First-principles data

crystal	space group	case	theory	remark	change in relaxed work of separation per Ga atom (bulk-to-surface segregation energy, negative if embrittling) [eV]	relative change in relaxed work of separation with respect to the pure crystal [%]	relaxed work of separation W_sep (both surfaces combined) [J/m²]
cobalt disilicide	Fm-3m, #225	(111) cleavage through a layer of substitutional Ga on Si sites, CaF2-type structure, Ga areal density 2.05 nm⁻² or 1 per 4 in-plane primitive cells, neutral supercell, cut between layers spaced 1.53 Å, Si outermost on both faces	r2SCAN+rVV10 on r2SCAN geometries	not checked against measurements	-0.37	-3.1	3.72